Computed values

According to PBEsol ΔSCF on r2SCAN+rVV10 geometries, a surface Ti atom (bonded to 5 N, and to Cl of the adsorbate; 0.1 Å above the adsorbate-free surface's top heavy atom) beside the adsorbed product of the step TiCl4 → TiCl3* + Cl* on clean TiN(100) (θ = 0.86 nm⁻²) (remark: its lab check passed, but had no case like this; not fully relaxed in its magnetic state; its calibration, in a metal, may not carry over; the product may have lower forms) has a Ti 2p3/2 BE (vs. EF, one-point calibration to experiment) of 455.24 eV.